Simulation summary

When BiCsO5Sr2 in Immm, orthorhombic is calculated with SevenNet-l3i5 (machine-learned potential), the VRH shear modulus G is 40.75 GPa, the polycrystalline Young's modulus (Hill) is 103.3 GPa, the νH is 0.267, the longitudinal wave velocity of the polycrystalline aggregate is 4.623 km/s, the polycrystalline transverse sound velocity is 2.606 km/s and the Debye temperature from elastic wave velocities is 327.2 K.
When CoCu in Pmma, orthorhombic (under 20 GPa) is calculated with PET-OMat-S (machine-learned potential), the VRH shear modulus G is 80.78 GPa, the polycrystalline Young's modulus (Hill) is 219.6 GPa, the νH is 0.359, the longitudinal wave velocity of the polycrystalline aggregate is 6.118 km/s, the polycrystalline transverse sound velocity is 2.869 km/s and the Debye temperature from elastic wave velocities is 441.0 K.
We ran MACE-MPA-0 (machine-learned potential) on CoMn5 in P-62m, hexagonal and found that its VRH shear modulus G is 77.37 GPa, its polycrystalline Young's modulus (Hill) is 203.3 GPa, its C11 is 313.5 GPa, its C12 is 158.2 GPa, its C13 is 82.57 GPa and its C33 is 365.4 GPa.
We ran PET-OMat-S (machine-learned potential) on SrCoAl2 in P21/m and found that its VRH shear modulus G is 31.20 GPa, its polycrystalline Young's modulus (Hill) is 77.38 GPa, its νH is 0.240, its longitudinal wave velocity of the polycrystalline aggregate is 4.808 km/s, its polycrystalline transverse sound velocity is 2.811 km/s and its Debye temperature from elastic wave velocities is 335.9 K.
When copper aluminum ditelluride in Ama2, orthorhombic is calculated with MACE-MPA-0 (machine-learned potential), the VRH shear modulus G is 19.89 GPa, the polycrystalline Young's modulus (Hill) is 52.41 GPa, the largest normal-mode wavenumber at the simulation cell's Brillouin-zone center is 320.6 cm^-1, the relative energy E_rel (reference: I-42d ordering) is 33.75 meV per atom, the νH is 0.318 and the longitudinal wave velocity of the polycrystalline aggregate is 3.829 km/s.
We ran PET-OMat-S (machine-learned potential) on As4GeSnZn2 in Ama2, orthorhombic and found that its VRH shear modulus G is 29.09 GPa, its polycrystalline Young's modulus (Hill) is 73.77 GPa, its largest normal-mode wavenumber at the simulation cell's Brillouin-zone center is 253.7 cm^-1, its relative energy E_rel (reference: I-4 ordering) is 25.02 meV per atom, its νH is 0.268 and its longitudinal wave velocity of the polycrystalline aggregate is 4.221 km/s.
When Nb5Pt in C2/m, monoclinic is calculated with PET-OMat-S (machine-learned potential), the VRH shear modulus G is 55.62 GPa, the polycrystalline Young's modulus (Hill) is 151.8 GPa, the νH is 0.365, the longitudinal wave velocity of the polycrystalline aggregate is 5.047 km/s, the polycrystalline transverse sound velocity is 2.330 km/s and the Debye temperature from elastic wave velocities is 299.2 K.
When Pb5MgSeTe5 in P3m1 is calculated with PET-OMAD-S (machine-learned potential), the VRH shear modulus G is 20.05 GPa, the polycrystalline Young's modulus (Hill) is 51.78 GPa, the C11 is 63.71 GPa, the C12 is 24.80 GPa, the C13 is 34.15 GPa and the C33 is 59.70 GPa.
We ran PET-OMat-S (machine-learned potential) on Fe3AlGe2 in P6/mmm and found that its VRH shear modulus G is 81.31 GPa, its polycrystalline Young's modulus (Hill) is 203.8 GPa, its C11 is 286.8 GPa, its C12 is 117.3 GPa, its C13 is 37.59 GPa and its C33 is 286.0 GPa.
We ran PET-OMat-S (machine-learned potential) on Ag8Ni in I4/mmm, tetragonal and found that its VRH shear modulus G is 24.37 GPa, its polycrystalline Young's modulus (Hill) is 67.41 GPa, its C11 is 137.5 GPa, its C12 is 62.90 GPa, its C13 is 88.70 GPa and its C33 is 111.4 GPa.
When Co8Ge4Li3Zn in I4/mmm, tetragonal is calculated with MACE-MPA-0 (machine-learned potential), the VRH shear modulus G is 64.74 GPa, the polycrystalline Young's modulus (Hill) is 164.0 GPa, the C11 is 184.2 GPa, the C12 is 118.8 GPa, the C13 is 78.06 GPa and the C33 is 154.3 GPa.
When C7H6IN3O4S2 in P1, triclinic is calculated with r2SCAN+D3(BJ), the VRH shear modulus G is 9.12 GPa, the polycrystalline Young's modulus (Hill) is 23.54 GPa and the νH is 0.291.